Computed values

* Zr2Pt2GaSb (zirconium platinum gallium antimonide) (I-42d, tetragonal): DFT (PBEsol) (remark: doubtful) average high-frequency dielectric constant 17.63, static refractive index n(0) averaged over directions 4.199
* HfSi3C4 (P-4m2, tetragonal), on the lattice of TiSi3C4: DFT (r2SCAN) (remark: doubtful) average high-frequency dielectric constant 8.557, static refractive index n(0) averaged over directions 2.925
* FrAuSe (francium gold selenide) (Cmcm, orthorhombic): DFT (PBEsol) (remark: doubtful) average high-frequency dielectric constant 5.337, static refractive index n(0) averaged over directions 2.310
* Cs2KTlF4 (cesium potassium thallium fluoride) (Cm, monoclinic): DFT (PBEsol) average high-frequency dielectric constant 2.648, static refractive index n(0) averaged over directions 1.627
* Ca4PAsI2 (P2/m, monoclinic): DFT (PBEsol) average high-frequency dielectric constant 6.412, static refractive index n(0) averaged over directions 2.532
* Rb2Ag2TiSe4 (C222): r2SCAN+D3(BJ)-ATM average high-frequency dielectric constant 5.059, static refractive index n(0) averaged over directions 2.249
* Mg2Cd3Se5 (magnesium cadmium selenide) (I-4m2, tetragonal), +1% biaxial strain in the (001) plane, other dimensions held: DFT (PBEsol) (remark: doubtful) average high-frequency dielectric constant 6.340, static refractive index n(0) averaged over directions 2.518
* LiIn2NbO6 (lithium indium niobium oxide) (R3, rhombohedral): r2SCAN+D3(BJ)-ATM average high-frequency dielectric constant 4.293, static refractive index n(0) averaged over directions 2.072, optical anisotropy Δn (ne − no) -0.093
* MgZnHg2O4 (P-1): DFT (PBEsol) average high-frequency dielectric constant 6.135, static refractive index n(0) averaged over directions 2.477
* LaZnAsO (R-3m): DFT (PBEsol) (remark: doubtful) average high-frequency dielectric constant 9.666, static refractive index n(0) averaged over directions 3.109
* barium hexafluorostannate (Fm-3m, cubic): AM05 average high-frequency dielectric constant 1.825, static refractive index n(0) averaged over directions 1.351, optical anisotropy Δn (ne − no) 0.000
* Ba4N2FCl (R-3m): DFT (r2SCAN) (remark: doubtful) average high-frequency dielectric constant 4.775, static refractive index n(0) averaged over directions 2.185
* aluminum niobate (Cmmm, orthorhombic): DFT (r2SCAN) average high-frequency dielectric constant 4.705, static refractive index n(0) averaged over directions 2.169
* monoclinic Ga2S3 (Cc), -1.2% biaxial strain in the (001) plane: r2SCAN+D4 average high-frequency dielectric constant 5.547, static refractive index n(0) averaged over directions 2.355; vs experiment: unstrained Ga2S3 (γ, F-43m): electronic permittivity = 5.8 (298 K, infrared reflectivity)
* Li2LuYSe4 (P2/m): r2SCAN+D3(BJ) average high-frequency dielectric constant 6.049, static refractive index n(0) averaged over directions 2.459
* TiAg3LiSe2S2 (Cmm2, orthorhombic): DFT (PBEsol) average high-frequency dielectric constant 6.514, static refractive index n(0) averaged over directions 2.552
* Ba3Sc4O9 (barium scandium oxide) (R-3, rhombohedral): r2SCAN+D3(BJ)-ATM average high-frequency dielectric constant 4.325, static refractive index n(0) averaged over directions 2.080, optical anisotropy Δn (ne − no) 0.056
* Zn2HfTiN4 (zinc hafnium titanium nitride) (P2/m, monoclinic): N12 (remark: doubtful) average high-frequency dielectric constant 11.72, static refractive index n(0) averaged over directions 3.423
* Mg3Se2Te (Imm2, orthorhombic): PBEsol+U average high-frequency dielectric constant 5.094, static refractive index n(0) averaged over directions 2.257
* Ba2SrH3O3Br3 (R3), +2% uniaxial strain along [11-20]: r2SCAN+D3(BJ) average high-frequency dielectric constant 3.024, static refractive index n(0) averaged over directions 1.739
* orthorhombic LaInO3 (Pnma), -2.25% uniaxial strain along [100]: r2SCAN+D4 average high-frequency dielectric constant 4.471, static refractive index n(0) averaged over directions 2.115
* SrPbHf2O6 (strontium lead hafnium oxide) (Imm2, orthorhombic): DFT (r2SCAN) average high-frequency dielectric constant 4.899, static refractive index n(0) averaged over directions 2.213
* HgCN2 (R-3m): DFT (LDA) (remark: doubtful) average high-frequency dielectric constant 6.802, static refractive index n(0) averaged over directions 2.608
* SnSiGe3O9 (C2, monoclinic): DFT (r2SCAN) average high-frequency dielectric constant 3.636, static refractive index n(0) averaged over directions 1.907
* SnZn2Ge2O8 (C2/m, monoclinic): DFT (r2SCAN) average high-frequency dielectric constant 3.845, static refractive index n(0) averaged over directions 1.961
* CaLa2SnO6 (calcium lanthanum tin oxide) (R3, rhombohedral): HLE16 average high-frequency dielectric constant 4.485, static refractive index n(0) averaged over directions 2.118, optical anisotropy Δn (ne − no) -0.118
* CdSiGeO5 (C2/c, monoclinic): DFT (r2SCAN) average high-frequency dielectric constant 3.652, static refractive index n(0) averaged over directions 1.911
* BaCa8P6 (R-3): DFT (PBEsol) average high-frequency dielectric constant 7.305, static refractive index n(0) averaged over directions 2.703
* ZnHg2MgCd2S6 (Cm, monoclinic): DFT (PBEsol) (remark: doubtful) average high-frequency dielectric constant 6.877, static refractive index n(0) averaged over directions 2.623
* Sn2AgCuSc2S6 (Cm, monoclinic), +2% uniaxial strain along [100]: DFT (PBEsol) (remark: doubtful) average high-frequency dielectric constant 12.02, static refractive index n(0) averaged over directions 3.467
* CuSrTeF (P4/nmm, tetragonal), +2.4% uniaxial strain along [100]: DFT (PBEsol) (remark: doubtful) average high-frequency dielectric constant 6.959, static refractive index n(0) averaged over directions 2.638
* Sr2LuAsO6 (Fm-3m): DFT (PBEsol) average high-frequency dielectric constant 4.240, static refractive index n(0) averaged over directions 2.059, optical anisotropy Δn (ne − no) 0.000